Q: What does r2SCAN+rVV10 give for orthorhombic TaMoTe3I [#53]?
A: The computed E_g (freestanding monolayer) is 1.06 eV.

Task: estimate the r2SCAN+D4 result for hexagonal BN [#190].
Answer: computed E_g (freestanding monolayer) 5.27 eV

Q: What does rev-vdW-DF2 give for rhombohedral BaMgPbAs2 [#166]?
A: The computed E_g (freestanding monolayer) is 0.48 eV.

Q: What does r2SCAN+D4 give for rhombohedral Sb2Po3 [#166]?
A: The computed E_g (freestanding monolayer) is 0.36 eV.

Task: estimate the r2SCAN+rVV10 result for trigonal Nb2CSe2 [#165].
Answer: computed E_g (freestanding monolayer) 0.00 eV